First-principles data

| Crystal | Space group | System | Method | Calculated band gap [eV] |
|---|---|---|---|---|
| cubic PbTiO3 | - | - | HSEsol | 2.66 |
| Ga3B2NP4 | R3m | +6.75% shear strain between [0001] and [11-20] | HSE | 0.47 |